We ran PBE bands corrected to HSE06 with PBE electron-phonon scattering, in an energy-diffusion equation on a 20 µm thick 3C-C layer with a doping concentration of 4 × 10¹⁵ cm⁻³ and found that its E(αn = 10⁴ cm⁻¹) is 5.22 MV/cm.